Calculated properties

| crystal | symmetry | functional | remark | bulk modulus B_0 [GPa] | observed |
|---|---|---|---|---|---|
| AlIrRuTi | #99 | r2SCAN meta-GGA | - | 239 | - |
| ordered In0.2Ga0.4Al0.4As | #44 | DFT-LDA | - | 72 | - |
| KEuAu2Al2 | Cm | MACE-MPA-0 (machine-learned potential) | - | 36 | - |
| ordered SnAs0.75P0.25 | #221 | PET-OMAD-S (machine-learned potential) | - | 74 | - |
| Hf4Zr2TiIrSi8 | Pm | PET-OMat-S (machine-learned potential) | - | 150 | - |
| ordered AlP0.5As0.5 | #31 | GFN1-xTB (tight binding) | - | 69 | - |
| ordered Sn0.25Si0.25Ge0.5O2 | #2 | DFT (PBE) | - | 220 | - |
| Cs2GeCS | P-6m2 | PET-OMAD-S (machine-learned potential) | - | 32 | - |
| face-centered cubic palladium | - | r2SCAN meta-GGA | - | 186 | bulk modulus = 195 GPa |
| TiHfMgO5 | #38 | MACE-MPA-0+D3(BJ) (machine-learned potential) | - | 148 | - |
| ordered Al0.25Ga0.75P0.25As0.5Sb0.25 | #8 | PET-OMat-S (machine-learned potential) | - | 59 | - |
| EuGaAl2As | P3m1 | MACE-MPA-0 (machine-learned potential) | - | 48 | - |
| Al5Cu3Ru2 | #12 | MACE-MPA-0 (machine-learned potential) | - | 156 | - |
| Hf4CP4 | I4/mmm | PET-OMat-S+D3(BJ) (machine-learned potential) | doubtful: the cell is unstable against strain in DFT | 95 | - |
| TaYSi2 | #26 | SevenNet-0 (machine-learned potential) | - | 150 | - |
| Sn2ZrGeO8 | #6 | rigid-ion Morse (force field) | - | 240 | - |
| ordered InSe0.5S0.5 | #164 | r2SCAN+D4 | - | 27 | - |
| NbTiSrBaO6 | #47 | SevenNet-0 (machine-learned potential) | - | 160 | - |
| LaLu5ScAlO12 | Cm | MACE-MPA-0+D3(BJ) (machine-learned potential) | - | 138 | - |
| Ag3Al | #221 | MACE-MPA-0 (machine-learned potential) | - | 82 | - |
| ordered Sn0.5Ge0.5O2 | #47 | DFT (PBEsol) | - | 204 | - |
| ordered W0.5Mo0.5SeTe | #187 | rev-vdW-DF2 | - | 46 | - |
| ordered PbSi1.5Ge2.5 | #8 | PET-OMat-S (machine-learned potential) | - | 52 | - |
| ordered Sn0.125Ge0.25Si0.625 | #38 | GFN1-xTB (tight binding) | - | 78 | - |
| ordered Sn0.5Si0.5 | #44 | DFT (PBEsol) | - | 51 | - |
| NbHf2TiO8 | #12 | MACE-MPA-0 (machine-learned potential) | - | 195 | - |
| ordered AlAs0.25P0.25Sb0.5 | #6 | DFT (PBE) | - | 60 | - |
| InAl4P3As2 | Imm2 | DFT (PBEsol) | - | 77 | - |
| Ta3Nb2 | C2/m | MACE-MPA-0 (machine-learned potential) | - | 182 | - |
| Hf2ScN3 | Immm | PET-OMAD-S (machine-learned potential) | - | 235 | - |
| ordered Al1.5In0.5CO | #156 | SevenNet-0 (machine-learned potential) | - | 136 | - |
| CdFeCoSb2P6O24 | R3 | PET-OMat-S (machine-learned potential) | - | 69 | - |